Computed values

Formula, Case, Functional, Remark, Average change in cadmium 3d binding energy from its perfect-crystal value for 4 atoms 3.1 Å from the defect center (initial-state approximation) [eV], Average change in tellurium 3d binding energy from its perfect-crystal value for 11 atoms 4.7 Å from the defect center (initial-state approximation) [eV]
CdTe, "substitutional I impurity at the Te site, in the q = +1 charge state", r2SCAN meta-GGA, "such values missed their lab check, which had only other elements", 0.47, 0.30